First-principles data

At the LDA level, GaZnMgY₃ in Cm (remark: doubtful: it includes the strain energy of another functional's geometry) shows a ΔH_mix relative to Y₃Zn₂Ga (P-3m1) and Y₃Mg₂Ga (P-3m1) of -12.71 meV atom⁻¹.